[rev-vdW-DF2] NH2NH adsorbed on Mo(321) precovered with 2.7 CH2CHCH2 per nm², 1.11 nm² cell: shortest bond from adsorbate N to surface Mo = 2.15 Å, longest N-H bond length within the adsorbate = 1.03 Å, N-N bond length within the adsorbate = 1.44 Å